First-principles data

## As₃₈In₁₂Te₅₀ glass
r²SCAN+rVV10 results
remark: a learned potential made the glass
average Born dynamical charge of arsenic: 0.70 e
average Born dynamical charge of indium: 3.03 e
average Born dynamical charge of tellurium: -1.23 e

## 61.1SnO₂-14.6In₂O₃-12.5Ga₂O₃-11.8Al₂O₃ glass (mol%)
r²SCAN+rVV10 results
remark: a learned potential made the glass
average Born dynamical charge of aluminum: 2.91 e
average Born dynamical charge of gallium: 3.05 e
average Born dynamical charge of indium: 3.29 e
average Born dynamical charge of oxygen: -2.03 e
average Born dynamical charge of tin: 4.01 e

## 49.1ZnO-17Ga₂O₃-33.9GeO₂ glass (mol%)
r²SCAN+rVV10 results
remark: a learned potential made the glass
average Born dynamical charge of gallium: 2.95 e
average Born dynamical charge of germanium: 3.39 e
average Born dynamical charge of oxygen: -1.92 e
average Born dynamical charge of zinc: 2.17 e

## 64.2SnO₂-23.5In₂O₃-12.3SiO₂ glass (mol%)
r²SCAN+rVV10 results
remark: a learned potential made the glass
average Born dynamical charge of indium: 3.37 e
average Born dynamical charge of oxygen: -2.05 e
average Born dynamical charge of silicon: 3.37 e
average Born dynamical charge of tin: 4.05 e